Computed values

Pt-for-Ta substitution in amorphous Ru₅₀Ta₅₀, averaged over sites / PBEsol on r2SCAN geometries (remark: the same calculation in r2SCAN missed its lab check; a learned potential made the glass; only 2 sites gave a value; sites were chosen for an easy hop of the host's atom) / vacancy-mechanism activation energy referenced to Ta self-diffusion, ΔEm − Eb with Eb positive for attraction 0.42 eV
P-for-Ta substitution in amorphous Ni₅₀Ta₅₀, averaged over sites / r²SCAN (remark: this method missed its lab check; a learned potential made the glass; only 1 site gave a value; sites were chosen for an easy hop of the host's atom) / vacancy-mechanism activation energy referenced to Ta self-diffusion, ΔEm − Eb with Eb positive for attraction 0.74 eV
Ir-for-Ta substitution in amorphous Ta₂N, averaged over sites / PBEsol on r2SCAN geometries (remark: not checked against measurements; a learned potential made the glass; other atoms move most in some hops; some hops don't start from their lowest state; only 1 site gave a value; sites were chosen for an easy hop of the host's atom) / vacancy-mechanism activation energy referenced to Ta self-diffusion, ΔEm − Eb with Eb positive for attraction -1.93 eV